First-principles data

Task: estimate the LAK on r2SCAN geometries result for 3C-SiC:Ga (F-43m, 0.926% of Si sites, [Ga] = 4.5×10²⁰ cm⁻³) (periodic array of neutral dopants, at the undoped r2SCAN lattice, no spin-orbit coupling) (remark: the same calculation in HSE06 missed its lab check).
Answer: optical effective mass (undoped host with as many holes in rigid bands) 0.686 m_e and unscreened plasma energy (undoped host with as many holes in rigid bands) 0.949 eV

Task: estimate the CCSD(T)//PBE0-D3(BJ) result for the gas-phase reaction Zr(OMe)3(OiPr) → Zr(OMe)3 + OiPr (remark: not checked against measurements).
Answer: bond dissociation enthalpy at 298 K 482.9 kJ/mol

Task: estimate the rev-vdW-DF2//r2SCAN+rVV10 result for the etch step (*Si)3Si• + CH3F(g) → (*Si)3SiF + CH3(g) (the dangling bond taking F from CH3F) on H-terminated Si(111) (one H per surface Si atom) (1.15 nm² cell) (remark: r2SCAN+rVV10 missed its lab check on barriers; semilocal DFT tends to lower or remove radicals' barriers).
Answer: activation barrier (from the adsorbed state) 0.59 eV, transition-state energy (relative to the separated reactants) 0.44 eV, reverse barrier (from the adsorbed products) 1.34 eV and overall barrier (largest rise from any state to a later one, desorption included) 0.59 eV

Task: estimate the HSE06 (relaxed in HSE06) + transition-state theory with r2SCAN prefactors result for oxygen vacancy (V_O) in low-density amorphous InGaZnO4 (ρ = 4.75 g/cm³) (mean over samples) (remark: a learned potential made the glass; not checked against measurements).
Answer: activation energy of the defect's diffusivity (charge +2, 100 to 400 °C) 1.61 eV

Q: What does DD-RSH-CAM give for Al_Si in zircon-type ZrSiO4 (remark: a lower state may be missing; this method missed its lab check)?
A: The transition level above valence band (0/-1) is 1.85 eV and the transition level below conduction band (0/-1) is 6.13 eV.

Q: What does optB88-vdW//rev-vdW-DF2 give for the reaction SiI3N(CH3)2* → N(CH3)2* + SiI3* on Si-terminated C54-TiSi2(111) (remark: not checked against measurements)?
A: The reaction energy (each species adsorbed separately) is -0.79 eV.

Task: estimate the PBEsol on r2SCAN+rVV10 geometries result for a substrate-free Hf0.5Zr0.5O2 film with a thickness of 6 cation layers, cut parallel to the (001) plane of the polar Pca21 crystal (polar axis c, Hf and Zr in alternate planes, with 1 H2O taken up on each face per 26 Å² cell, faces named by its polarization as cut) (remark: not checked against measurements; the film left that phase as it relaxed, and what it became depends on the search; sensitive to the arrangement of H).
Answer: vacuum level at the polarization's positive face minus that at its negative face 0.51 eV

Task: estimate the ωB97M-V//ωB97X-D3(BJ) result for cleavage of free WCl3Br2⁺ into WCl2Br2 and Cl with the charge retained on the Cl fragment (remark: not checked against measurements; far from the other functionals).
Answer: dissociation energy at 0 K 6.91 eV

Q: What does r2SCAN+rVV10 give for the removal of one surface atom as Ni(g) on clean Ni(110) (0.68 nm² cell) (remark: not checked against measurements; an upper bound; its electronic state is in doubt)?
A: The removal energy (at the easiest site found, with any ligands taken from the surface) is 5.33 eV.

Q: What does PW6B95-D3(BJ)//ωB97X-D3(BJ) give for the reactant complex of the gas-phase oxidative addition Rh(C2H4)Cp + HCl → RhH(C2H4)CpCl (singlet) (remark: not checked against measurements)?
A: The enthalpy at 298 K relative to the separated reactants is -43.8 kJ/mol.

Task: estimate the detailed balance with unit sticking on rev-vdW-DF2 result for Al(CH2CHCH2)Cl2 adsorbed on the Al/Ir termination of IrAl(110) (remark: this method missed its lab check on binding energies).
Answer: log10 of the desorption rate constant in s⁻¹ (200 °C) -10.7, log10 of the desorption rate constant in s⁻¹ (300 °C) -5.4 and log10 of the desorption rate constant in s⁻¹ (400 °C) -1.8

Task: estimate the HSE06 on r2SCAN geometries result for an O atom (neighbours Ga at 1.86 Å (which has 4 O), Ga at 1.91 Å (5 O), In at 2.14 Å (5 O); 2.58 Å from the defect) at interstitial H (charge -1; as H on metal; nearest metals In at 1.8 Å, Ga at 2.1 Å, In at 2.3 Å, Ga at 3.3 Å and In at 3.4 Å) in amorphous ternary oxide containing indium and gallium in a mole ratio of 1 to 1 (remark: such values missed their lab check; a learned potential made the glass; usually not the lowest form at this charge).
Answer: quadrupole coupling C_Q of ¹⁷O -3.89 MHz and field-gradient asymmetry η 0.61

Task: estimate the r2SCAN+rVV10//rev-vdW-DF2 result for the RhSi(101) surface (Pnma, No. 62) (outer planes as cut: Rh2/Si/Si/Si at depths of 0.0/0.2/0.7/1.8 Å, axes: 5.6 × 3.1 × 6.4 Å) (remark: not checked against measurements).
Answer: surface energy 2.51 J/m2

Task: estimate the HSE06 on r2SCAN geometries result for an In atom (neighbours O at 2.09, 2.10, 2.12, 2.16 and 2.20 Å; nearest metal Zn at 3.01 Å; 4.8 Å from the defect) at an O vacancy (charge +1; the missing O was bonded to 2 Ga and 1 Zn; nearest metals Ga at 1.6 Å, Ga at 1.9 Å, Zn at 2.1 Å, Zn at 3.0 Å and In at 3.2 Å) in amorphous In-Ga-Zn-O (In:Ga:Zn = 2:1:2) (remark: not checked against measurements; a learned potential made the glass; this method's Ga and In couplings were 30 to 70% too small in two measured radicals; the isotropic part lacks core polarization; this form is never the stable one in HSE06).
Answer: isotropic ¹¹⁵In hyperfine coupling 57.4 MHz, principal ¹¹⁵In hyperfine value (smallest in size) 54.2 MHz, principal ¹¹⁵In hyperfine value (middle in size) 54.6 MHz and principal ¹¹⁵In hyperfine value (largest in size) 63.4 MHz

Task: estimate the r2SCAN+rVV10 result for the reaction O-[C3H9Si]* + Ru(EtCp)2 → O-Ru(EtCp)* + [C3H9Si]EtCp (Ru(EtCp)2 = bis(ethylcyclopentadienyl)ruthenium) at a full inhibitor layer of (dimethylamino)trimethylsilane (bound by SiMe3(NMe2) + H* → SiC3H9* + C2H7N; 2.8 per nm²) on native copper oxide modeled as Cu2O(100) with 5.6 bridging OH nm⁻² (1.43 nm² cell) (remark: not checked against measurements; from a constrained structure, not a true saddle).
Answer: transition-state energy (relative to the separated reactants) 4.94 eV and activation barrier (from the adsorbed state) 5.62 eV

Task: estimate the r²SCAN result for a free-standing 0.68 nm thick (110) film of Ir (Fm-3m) (5 atomic layers, with 9.5 F atoms/nm² adsorbed in an ordered layer on the top face) (remark: magnetic here, unlike the bulk, perhaps spuriously).
Answer: relaxed interlayer spacing (layers 1 and 2 from the top) 1.221 Å, relaxed interlayer spacing (layers 2 and 3 from the top) 1.387 Å and relaxed interlayer spacing (layers 3 and 4 from the top) 1.511 Å